Computed values

formula & space group & system & functional & remark & result \\
\hline
ZrO₂ in the antipolar Pbca structure with a cation-site Ge doping level of 6.25% & - & clamped to the polar phase's (001) plane at +1% biaxial strain, in its own lowest orientation, one quasi-random Zr30Ge2O64 cell & HSE06 on r²SCAN+rVV10 geometries & not checked against measurements & highest filled level relative to the polar Pca21 film's (aligned at the anions) 0.20 eV; lowest empty level relative to the polar Pca21 film's (aligned at the anions) -0.43 eV \\
GaEt3 adsorbed on bare β-Ga2O3(010) & - & coverage 0.73 per nm², intact & HSE06-D3//r²SCAN+rVV10 & not checked against measurements; the surface is metastable, as it has a lower form; at best metastable, as a reacted form is lower in r2SCAN+rVV10 & adsorption energy (negative if bound) -2.20 eV \\
low-density amorphous InGaZnO₄ (5.24 g/cm³) & - & O atom (bonded to 3 In and 1 Zn; to 3 In without the defect; 3.29 Å from the defect) at an O vacancy holding one H (charge -1; as H on metal; the missing O was bonded to 1 In, 1 Ga and 1 Zn; nearest metals Zn at 1.5 Å, Ga at 1.9 Å, In at 2.2 Å, Zn at 2.7 Å and In at 3.1 Å) & r2SCAN meta-GGA & such values missed their lab check; a learned potential made the glass; metals trap two of the electrons, and in HSE06 such forms are almost never as stable as charge +1 & quadrupole coupling C_Q of ¹⁷O -2.87 MHz; field-gradient asymmetry η 0.69 \\
zinc-blende GeSi & - & Pb_Ge defect, ordered model, neutral & r²SCAN + T-matrix and Boltzmann transport & this method missed its lab check; the real, disordered material conducts heat much less well & lattice thermal conductivity at 300 K (1e17 defects/cm³) 126 W/(m K); lattice thermal conductivity at 300 K (1e18 defects/cm³) 114 W/(m K); lattice thermal conductivity at 300 K (1e19 defects/cm³) 84.0 W/(m K); lattice thermal conductivity at 300 K (1e20 defects/cm³) 41.8 W/(m K); lattice thermal conductivity at 300 K (1e21 defects/cm³) 14.3 W/(m K) \\
reaction Mo(N(CH3)2)2* + H* → Mo(N(CH3)2)* + HN(CH3)2* on Si-terminated Mo3Si(110) & - & - & harmonic transition-state theory on rev-vdW-DF2 & this method missed its lab check on barriers; the saddle is only one stage's, and another may be higher; DFT didn't follow the whole path & log10 of the forward rate constant in s⁻¹ (200 °C, per site at unit coverages) 3.1; log10 of the forward rate constant in s⁻¹ (300 °C, per site at unit coverages) 5.2; log10 of the forward rate constant in s⁻¹ (400 °C, per site at unit coverages) 6.7; log10 of the backward rate constant in s⁻¹ (300 °C, per site at unit coverages) 7.0 \\
RhCl(PF₃)⁻ formation from gaseous RhCl(PF₃)₂ by electron-induced dipolar dissociation with loss of PF₃⁺ & - & - & ωB97M-V//ωB97X-D3(BJ) & not checked against measurements & thermochemical threshold energy at 0 K 10.19 eV \\
pair of neutral N and Na atoms in vacuum & - & lowest electronic state found, relative to the separate atoms & scalar-relativistic Hartree-Fock & not checked against measurements & interaction energy (1.3 Å apart) 9.235 eV; interaction energy (1.4 Å apart) 6.475 eV; interaction energy (1.5 Å apart) 4.288 eV; interaction energy (1.6 Å apart) 2.852 eV; interaction energy (1.8 Å apart) 1.394 eV; interaction energy (2 Å apart) 0.731 eV \\
dissociative electron attachment to gas-phase SiF(NCO) forming NCO⁻ and SiF & - & - & PBE0-D3(BJ)//ωB97X-D3(BJ) & not checked against measurements & thermochemical threshold energy at 0 K 1.45 eV \\
O interstitial in 4:1:1 (In:Ga:Zn) amorphous In-Ga-Zn oxide & - & at a site where it rests at charge 0 as a peroxide ion, with O bonded to In at 2.15 Å, In at 2.37 Å, and O bonded to In at 2.15 Å, In at 2.28 Å, In at 2.38 Å & HISS & a learned potential made the glass; not checked against measurements, and a related check on crystals missed; a single hole may be bound too weakly; one site in one model & transition level below conduction band (0/-1) 0.20 eV; transition level below conduction band (-1/-2) 1.31 eV; transition level above valence band (0/-1) 2.89 eV; transition level above valence band (-1/-2) 1.78 eV \\
otherwise H-covered 4H-SiC(0001̄) & - & reaction C3H8(g) → CH(CH3)2* + H* (dissociative adsorption) at two neighbouring top atoms (bare C and bare C), 0.98 nm² cell & transition-state theory on rev-vdW-DF2//r²SCAN+rVV10 & r2SCAN+rVV10 missed its lab check on barriers; a lower path may exist; a spin crossing wasn't calculated & log10 of the rate of crossing the barrier in s⁻¹ (from the gas at 1 Torr, per free site, 1100 °C) 2.6; log10 of the rate of crossing the barrier in s⁻¹ (from the gas at 1 Torr, per free site, 1350 °C) 2.7; log10 of the rate of crossing the barrier in s⁻¹ (from the gas at 1 Torr, per free site, 1600 °C) 2.8 \\
m-ZrO₂ & - & Al_Zr-Vac_O, in its lowest form at each charge & r2SCAN meta-GGA & the supercell may bias an open shell's anisotropy; not checked against measurements & lowest principal value of the elastic dipole (positive if it expands the crystal) (charge 0) -10.5 eV; middle principal value of the elastic dipole (positive if it expands the crystal) (charge 0) -4.6 eV; highest principal value of the elastic dipole (positive if it expands the crystal) (charge 0) 1.2 eV \\
gas-phase silylation Ta((CH3)3CN)(N(CH3)2)3 + Si2H6 → Ta((CH3)3CN)(N(CH3)2)2(SiH3) + SiH3N(CH3)2 & - & - & r²SCAN-D4//ωB97X-D3(BJ) & not checked against measurements & reaction enthalpy at 298 K 35.2 kJ/mol \\
an N dangling bond (backed by two Ga and one Al) near the interface of Al2O3 on Al0.25Ga0.75N(0001) & - & 1.1 Å into the Al0.25Ga0.75N from interface 2, the N face, (000-1), of Al0.25Ga0.75N against Al2O3, total charge 0, reaction: N• + H2 → N-H + H & RPBE & one path at one site in one model; the start was held apart, and is no minimum; not checked against measurements & energy of the initial state relative to the neutral dangling bond alone and H2 in the gas 1.27 eV \\
amorphous SiO₂ surface with 4.1 OH groups per nm² after tetrakis(dimethylamido)molybdenum reacts with O-H* to form O-Mo(NMe2)3* and release dimethylamine & - & reaction Mo(NMe2)3* + H2 → MoH(NMe2)2* + HNMe2, 1.45 nm² cell & optB88-vdW//r²SCAN+rVV10 & not checked against measurements; a structure isn't fully relaxed; one patch of a glass that a learned potential made; the slab has a lower form & transition-state energy (relative to the separated reactants) 0.99 eV; reaction energy (from the separated reactants to the separated products) 0.98 eV; desorption energy of the gaseous product 0.70 eV \\
NH₂/NH-terminated amorphous Si₃N₄ (4.3 NH₂/nm², 4.3 NH/nm²) & - & tricarbonyl(1,3-cyclohexadiene)ruthenium adsorbed on a full inhibitor layer of butanal (bound by butanal → C4H8O*; 0.9 per nm²), 1.16 nm² cell & r²SCAN+rVV10 & one patch of a glass that a learned potential made; the slab has a lower form & shortest distance from the molecule's O to the surface's H 2.24 Å; height of the precursor's Ru above the undisturbed layer's top heavy atom -1.6 Å; net Bader charge of the adsorbed molecule -0.02 e \\
epitaxial Al₀.₅Ga₀.₅N on GaN(0001) with no misfit strain relaxation & - & N atom (bonded to 2 Al at 1.91 Å and 2 Ga at 1.97 Å; 1.0 Å into the Al0.5Ga0.5N from the interface at the Ga face (0001) of GaN) in a stack & r²SCAN ΔSCF on HSE06 geometries & atoms' shifts narrowly missed their lab check; one small model of the interface; the alloy is an ordered stand-in; includes this model's interface dipole & core-level N 1s binding-energy shift (relative to the mean line inside the GaN) 0.04 eV \\
diamond cubic Si & - & Cᵢ-Fᵢ, charge 0, Cs symmetry, atom: the defect's F, with 1 Si as neighbours & r2SCAN meta-GGA & - & single-atom (Einstein) wavenumber (stiffest axis, with all other atoms held) 591 cm-1; single-atom (Einstein) wavenumber (middle axis, with all other atoms held) 272 cm-1; single-atom (Einstein) wavenumber (softest axis, with all other atoms held) 236 cm-1 \\
bare Mo(110) compared with AlN(0001) terminated on its top Al atoms by NH₂ (three sites in four) and NH₃ (one site in four) & - & initial uptake of MoCl5 after the inhibitor 3-hexyne (100 Pa; a full layer wherever it stays), precursor at 10 Pa & transition-state theory on r²SCAN+rVV10 (no better than guessing on published processes) & this method missed its lab check on sticking probabilities; first steps on ideal surfaces, not a film's selectivity; this approach missed its lab check on selectivity; uptake on AlN may be too low; uptake on Mo(110) is rough & log10 of the uptake rate on Mo(110) over that on AlN (250 °C) 3.2 \\
the reaction Ta(NH2)I* → Ta(NH)I* + H* on N-terminated ε-TaN(10-11) & - & - & rev-vdW-DF2 & - & N-H distance in the transition state (breaking bond) 1.43 Å; magnitude of the transition state's imaginary frequency (rigid slab) 1308 cm-1; net Bader charge on the adsorbate in the transition state 0.01 e; zero-point correction to the forward barrier -0.20 eV \\
gas-phase dissociation GaH(OtBu)⁻ → GaH⁻ + OtBu & - & - & ωB97M-V//ωB97X-D3(BJ) & not checked against measurements & dissociation energy at 0 K 3.83 eV \\
elementary step COOH* + * → CO* + OH* on Mo(110) & - & - & optB88-vdW//rev-vdW-DF2 & the same calculation in rev-vdW-DF2 missed its lab check & activation barrier from the adsorbed reactant 0.32 eV \\
gaseous SnH(OMe)3 & - & name: hydridotrimethoxotin & ωB97X-D3(BJ) & - & Sn-H distance (center to ligand) 1.687 Å; shortest Sn-O distance (center to ligand) 1.940 Å; longest Sn-O distance (center to ligand) 1.953 Å; smallest H-Sn-O angle 109 degrees; largest H-Sn-O angle 117 degrees; smallest O-Sn-O angle 103 degrees \\
amorphous HfOF₂ & - & reaction Hf(CH3)4* → Hf vacancy + Hf(CH3)4(g) at a top Hf atom (originally bonded to 6 F), 1.39 nm² cell & HSE06-D3(BJ)//r²SCAN+rVV10 & not checked against measurements; one site of one small amorphous model & desorption energy of the etch product 2.27 eV \\
O vacancy in the near-interface region of crystalline monoclinic HfO₂(001) on amorphous SiO₂ & - & 2.6 Å into the monoclinic HfO2 from interface 2, at a site bonded to 4 Hf, Fermi level at the VBM of monoclinic HfO2, against O2 molecules & HSE06 hybrid DFT & one site in one model; not checked against measurements & formation energy (charge +2) -1.47 eV; formation energy (charge +1) 2.37 eV; formation energy (charge 0) 6.39 eV \\
transition state of the gas-phase reaction Hf(CH3O)3Cp + SiH(OSiH3)3 → Hf(Si(OSiH3)3)(CH3O)2Cp + CH3OH & - & singlet path; second reactant: a molecular model of a hydride; surface modeled: silica & ωB97X-D3(BJ) & - & magnitude of the imaginary frequency 1110 cm-1; Hf-H distance (additional bond between the two reactants) 2.13 Å; Hf-H Mayer bond order (additional bond between the two reactants) 0.17; total Hirshfeld charge on the first reactant's atoms 0.17 e \\
amorphous mixed oxide of indium, gallium and zinc in the atomic proportions 3:2:1 & - & random atom, defect-free & HSE06 ΔSCF on r²SCAN geometries & not checked against measurements; a learned potential made the glass & core-level O 1s binding-energy shift (relative to its element's mean in the defect-free film, mean over the 4 sites where it's bonded to 2 In and 1 Ga) -0.03 eV; core-level O 1s binding-energy shift (relative to its element's mean in the defect-free film, mean over the 3 sites where it's bonded to 3 In and 1 Ga) 0.08 eV; core-level Zn 2p binding-energy shift (relative to its element's mean in the defect-free film, mean over 4 sites) -0.02 eV; core-level Zn 2p binding-energy shift (relative to its element's mean in the defect-free film, lowest of 4 sites) -0.29 eV; core-level Zn 2p binding-energy shift (relative to its element's mean in the defect-free film, highest of 4 sites) 0.25 eV; scatter (1σ) of the core-level Zn 2p binding-energy shift (over 4 sites) 0.23 eV \\
Ti-substituted InGaZnO₄ (R3m, 25% of the Zn sublattice, 3.1×10²¹ cm⁻³) & - & crystal with Ga and Zn in separate layers, periodic array of neutral dopants, at the undoped r2SCAN lattice, no spin-orbit coupling & LAK on r²SCAN geometries & not checked against measurements; dopant states pin the Fermi level, so the carrier count is an estimate; the valence band edge is ill-defined & mean energy of the second-lowest majority-spin Ti d level in the conduction band (above the valence band edge) 5.37 eV; bottom of the second-lowest majority-spin Ti d level in the conduction band (above the valence band edge) 5.08 eV; top of the second-lowest majority-spin Ti d level in the conduction band (above the valence band edge) 5.89 eV; filling of the second-lowest majority-spin Ti d level in the conduction band 0.0 %; share on Ti of the second-lowest majority-spin Ti d level in the conduction band 64 % \\
V3B2 & P4/mbm & - & r²SCAN + Boltzmann transport & this method missed its lab check & phonon-limited resistivity at 373 K (along a) 16.8 μΩ cm; phonon-limited resistivity at 373 K (along c) 9.60 μΩ cm; phonon-limited resistivity at 373 K (averaged over directions) 13.4 μΩ cm \\
otherwise hydrogen-terminated Ge(110) surface & - & reaction SbH3(g) → SbH2* + H* (dissociative adsorption) at two bonded surface atoms (bare Ge and bare Ge), 1.36 nm² cell & r²SCAN+rVV10 & - & zero-point correction to the activation barrier (from the adsorbed state) -0.08 eV; zero-point correction to the transition-state energy (relative to the separated reactants) -0.02 eV; zero-point correction to the adsorption energy before reaction 0.05 eV; zero-point correction to the reaction energy (from the separated reactants to the product) 0.07 eV \\
[Pt(C₃H₄N₂)(OH)(H₂O)₂]⁺(aq) & - & square planar, singlet, ligand bound by 1 ring N, protonated at ring N; ligand, in any protonation state: imidazole & B3LYP-D4/C-PCM with no outer waters & - & O-H bond length of the most positive H 0.974 Å; zero-point energy 362.2 kJ/mol; coordination number of Pt 4 \\
bare ruthenium(0001) & - & RuO4 adsorbed on a full inhibitor layer of butanal (bound by butanal → C4H7O* + ½ H2; 3.8 per nm²), less one molecule per cell,, 1.57 nm² cell & transition-state theory on optB88-vdW//r²SCAN+rVV10 & not checked against measurements; its electronic state is in doubt; with estimated vibrations & Arrhenius activation energy of molecular desorption (250 °C) 3.83 eV; log10 of the rate constant of molecular desorption in s⁻¹ (150 °C) -27.9; log10 of the rate constant of molecular desorption in s⁻¹ (250 °C) -19.2; log10 of the rate constant of molecular desorption in s⁻¹ (350 °C) -13.3 \\
amorphous In-Zn oxide (In:Zn = 1:1) & - & O atom (bonded to 2 In and 2 Zn; 3.33 Å from the defect) at an O vacancy (charge 0; the missing O was bonded to 1 In and 3 Zn; nearest metals In at 1.7 Å, Zn at 1.7 Å, Zn at 1.7 Å, Zn at 2.6 Å and Zn at 3.3 Å) & r2SCAN meta-GGA & such values missed their lab check; a learned potential made the glass & quadrupole coupling C_Q of ¹⁷O 1.52 MHz; field-gradient asymmetry η 0.29 \\